Simulation summary

When a hydrogen–vacancy defect pair (H$_{\mathrm{i}}$–V$_{\mathrm{Al}}$) in α-Al$_2$O$_3$ (R$\bar{3}$c) (charge 0, spin 1, about C1 symmetry, nucleus: Al with 6 O at 1.83 to 1.96 Å, 1.87 Å from the atom with the most spin) is calculated with DD-PBE0 on HSE06 geometries (remark: the ground state is unsure; the isotropic part lacks core polarization), the isotropic ²⁷Al HFCC is -12.7 MHz and the ²⁷Al anisotropic hyperfine constant b (A∥ = a + 2b) is 0.68 MHz.
When an aluminum vacancy (V$_{\mathrm{Al}}$) in AlN (charge -2, spin 1/2, about Cs symmetry, nucleus: Al with 4 N at 1.88 to 1.90 Å, 4.62 Å from the atom with the most spin, mean of 2 alike) is calculated with DD-PBE0 on HSE06 geometries (remark: the isotropic part lacks core polarization), the isotropic ²⁷Al HFCC is 1.12 MHz and the ²⁷Al anisotropic hyperfine constant b (A∥ = a + 2b) is 1.09 MHz.